Calculated properties

| Formula | System | Theory | Remark | Transition level ε(2-/0) measured down from the CBM [eV] | Transition level ε(2-/1-) measured down from the CBM [eV] |
|---|---|---|---|---|---|
| interstitial molecular O2 in low-density amorphous InGaZnO4 (ρ = 5.53 g/cm³) | void-adjacent site where it sits as triplet O2 in charge state 0, neither O bonded to a metal | HSE06 (relaxed in HSE06) | a learned potential made the glass; not checked against measurements, and a related check on crystals missed; one site in one model; includes a lasting rearrangement of the glass | 0.51 | 0.49 |